Computed values

crystal	symmetry	theory	εs
Cs2PtS2	Immm, #71	r2SCAN meta-GGA	9